When N on O's site in Sr2MgGe2O7 (P-421m) (site 2c at 0 0.5 0.82) is calculated with r2SCAN with HSE06 band edges, the zero-phonon line (ZPL) for electron capture at q = 0 is 3.08 eV, the reorganisation energy λ for electron capture by a centre of charge 0 is 1.15 eV, the average phonon energy ⟨ħω⟩ for electron trapping at a defect of charge 0 is 59 meV, the Huang–Rhys factor (lower bound) for electron capture in the 0 charge state is 19.4, the classical energy barrier to non-radiative electron capture by the defect in charge state 0 is 0.82 eV and the peak photon energy emitted if electron capture by the 0 charge state is radiative is 1.94 eV.
When an oxygen vacancy defect (Vac_O) in monoclinic Cs3YP2O8 (P21) (site 2a at 0.43 0.32 0.99) is calculated with r2SCAN with HSE06 band edges (remark: further charges may be stable), the zero-phonon line (ZPL) for electron capture at q = +2 is 3.36 eV, the reorganisation energy λ for electron capture by a centre of charge +2 is 2.59 eV, the average phonon energy ⟨ħω⟩ for electron trapping at a defect of charge +2 is 11 meV, the Huang–Rhys factor (lower bound) for electron capture in the +2 charge state is 241.5 and the classical energy barrier to non-radiative electron capture by the defect in charge state +2 is 0.06 eV.